We ran GGA-PBEsol on Sr₂Sc₂O₅ (space group C2/m) (remark: without LO-TO splitting) and found that its top optical phonon is 600 cm-1.
We ran SevenNet-l3i5 (machine-learned potential) on the point defect In(Bi)× in In₅Bi (space group R32) (24-atom supercell, In-rich conditions) and found that its defect formation energy is 0.0 eV.